Calculated properties

Within DFT (r2SCAN), the point defect Rh_Cu in β-CuCNS (P63mc, hexagonal) (25% Rh) is found to have a lattice constant a of 3.719 Å, a lattice constant c of 11.12 Å and a change in volume per atom of -1.809 %.